copper-containing Σ = 5 (001) twist boundary in face-centred cubic Ir, substitutional at Ir site, 2.71 solute atoms/nm² | PBEsol + spin-orbit coupling + Landauer transport (remark: the same calculation in r2SCAN missed its lab check on pure metals' clean boundaries; may not be converged) | segregation-induced change in GB specific resistance: 0.122 fΩ m² | area-normalized resistance: 0.734 fΩ m² | average electron reflection coefficient: 58.5 % | Landauer–Büttiker conductance per unit area: 0.7974 ×10¹⁵ S/m²